BaSb2N4 [Pnma, orthorhombic] / r2SCAN+rVV10 / formation enthalpy: -0.03 eV per atom
SnMgCa [Pnma, orthorhombic] / DFT (PBE) / bulk modulus: 41 GPa